Calculated properties

transition-state theory on rev-vdW-DF2//r2SCAN+rVV10 predicts that the reaction O-[C3H9Si]* + Hf(OtBu)4 → O-Hf(OtBu)3* + [C3H9Si]OtBu (Hf(OtBu)4 = tetrakis(tert-butoxo)hafnium) at a full inhibitor layer of (dimethylamino)trimethylsilane (bound by SiMe3(NMe2) + H* → SiC3H9* + C2H7N; 2.5 per nm²), less one molecule per cell, on amorphous HfO2 surface bearing 6.7 OH groups per nm² (in-plane cell area 1.19 nm², pressure of the gas 10 Pa) (remark: not checked against measurements; an unconfirmed saddle; crowded by its periodic images; one patch of a glass that a learned potential made; the separated products may be too high; with estimated vibrations) has a log10 of the net turnover frequency in s⁻¹ at 150 °C, neglecting competing reactions of -20.1, a log10 of the net turnover frequency in s⁻¹ at 250 °C, neglecting competing reactions of -17.8 and a log10 of the net turnover frequency in s⁻¹ at 350 °C, neglecting competing reactions of -16.3.